Calculated properties

With PET-OMat-S (machine-learned potential), we obtain for ordered Na0.5Li0.5AuGe [Imm2] (+2.4% biaxial (100) strain at constant perpendicular cell length) an elastic strain energy of 7.391 meV/atom and an average in-plane normal stress (+ tensile, − compressive) of 2.307 GPa.